PBEsol gives In$_{2}$Ga [I4/mmm] an a of 3.242 angstrom, a c of 12.99 angstrom, a theoretical density of 7.284 g/cm³, an average nearest-neighbor distance of 3.075 angstrom and a min. internuclear distance of 3.075 angstrom. PBE predicts that the (001) facet of rock salt sodium fluoride [Fm-3m] (slab thickness = 11.4 Å) (remark: doubtful: it includes the strain energy of another functional's geometry) has a surface formation energy of 0.22 J/m². HSE06@PBE gives a (100) film of barium hydride chloride (BaHCl) (thickness of about 9 Å, with substitution of the outermost Ba by Pb) a theoretical energy gap of 2.91 eV. HSE06 predicts that a sheet of SnGeBi4Se8 [Cm] (1 layer) (remark: doubtful) has an electron affinity (EA) of 5.65 eV.